Simulation summary

compound; space group; case; functional; remark; result
Cu2ZnO4; C2/c; neutral Cu-on-Zn antisite, 28-atom cell, from the pure elements; PET-OMat-S (machine-learned potential); -; E_f 1.84 eV
IrPTe; P2₁3; -; HSE06; -; volume per atom 18.2 Å3/atom
BC₃Hf₂; Imm2; -; PBEsol; -; volume per atom 9.3 Å3/atom
(110)-oriented cobalt monoboride surface; Pnma; thickness t = 3.9 Å; r2SCAN; doubtful; workfunction 5.25 eV
(101)-oriented Ge₂Si surface; I4₁/amd; 7.7 Å thick hydrogen-passivated film; HSE06@PBE; -; calculated smallest valence-to-conduction band gap at the same k-point 2.022 eV
In7AlAs8; Pmm2; neutral As-on-In antisite (site 3 of 5), 32-atom cell, from the pure elements; r2SCAN; -; E_f 2.03 eV
In₄S₃Se₃; Cm; neutral In vacancy defect (site 3 of 4), 30-site supercell, all Δμ = 0 relative to the elemental phases; LDA; doubtful: it includes the strain energy of another functional's geometry; E_f 4.07 eV
CaMn₂O₆Sn; R3; substitutional Cd impurity at the Mn site (site 2 of 2), 1/8 substitution; HSE06; -; "calculated largest spacing between adjacent energy levels near the Fermi level 2.220 eV; calculated occupied-unoccupied gap 2.220 eV; total magnetic moment per cell 27 μB; largest atomic spin magnetic moment 4.327 μB"
BiGe₂InTe₅; P3m1; substitutional Zn impurity at the In site, 1/4 substitution; rVV10; -; energy of substitution -0.02 eV
Cu₂S₃Zr; P2₁/m; sheet, 3L; BEEF-vdW; -; ionization potential 5.68 eV
LiCeCu2P2; P-3m1; (11-20) surface, 4.0 Å film; r2SCAN; -; electron affinity χ 2.97 eV
AsCu₃S₄; I4̄2m; substitutional Pb impurity at the Cu site (site 1 of 2), 1/15 substitution; PBEsol+D3(BJ); doubtful: it includes the strain energy of another functional's geometry; energy of substitution 1.05 eV
CrH₅Rb₂; P4/mmm; substitutional Cd impurity at the Cr site, 1/4 substitution; vdW-DF2; not the ground state; "total magnetic moment per cell 9.957 μB; largest atomic spin magnetic moment 2.887 μB"
Ag2Cu5; R-3m; -; MACE-MPA-0 (machine-learned potential); -; "elastic stiffness coefficient c44 30.34 GPa; Poisson's ratio (Voigt–Reuss–Hill average) 0.352; longitudinal acoustic velocity (polycrystalline average) 4.234 km s⁻¹; transverse sound velocity vt of the polycrystalline aggregate 2.022 km s⁻¹; Debye temperature from elastic constants 281.1 K"
Ba₈IrSr₆; R3̄; substitutional Rb impurity at the Ba site (12-fold site), 1/16 substitution; optB88-vdW; doubtful: it includes the strain energy of another functional's geometry; energy of substitution 0.10 eV
beta-mercury(II) sulfide; -; substitutional Ag impurity at the Hg site, 1/27 substitution; r2SCAN; -; "unit-cell parameter a 5.918 angstrom; ⟨d⟩ from the doped site to its 4 NNs 2.513 angstrom; per-atom volume change ΔV/V0 -0.569 %"
C₄Hf₃W; C2/m; -; LDA; -; DOS near EF (about ±0.4 eV) 0.227 states/eV per atom
(100)-oriented K₂MgSnTe₄ surface; I4̄2m; thickness t = 8.6 Å; PBEsol; -; surface energy γ 0.20 J m-2
Ag₂Au₃CuIn₄Sn₂; Fmm2; -; r2SCAN+SOC; doubtful: it includes the strain energy of another functional's geometry; Au₂AgIn₂Sn–Cu₂AgIn₂Sn mixing energy (P4̄m2 endmembers as reference) -0.295 meV atom⁻¹
AgIn₂NaTe₄; I4̄2m; -; PET-OMat-S (machine-learned potential); -; B0 28 GPa
CsF₃Na₂; Immm; -; HSE12s; -; calculated smallest valence-to-conduction band gap at the same k-point 8.157 eV
DyO₂Rb; R3̄m; -; SCAN+rVV10; -; "DOS near EF (about ±0.4 eV) 0.638 states/eV per atom; spin polarization around the Fermi energy -100 %; largest atomic spin magnetic moment 4.852 μB"
H₅KRb₄; R3̄m; -; PBEsol; doubtful; harmonic average of the effective mass of holes over crystal directions 0.858 m₀
Hf2Nb2CN3; P2/m; (110) surface, 8.0 Å film; PBEsol; -; surface energy γ 2.33 J m-2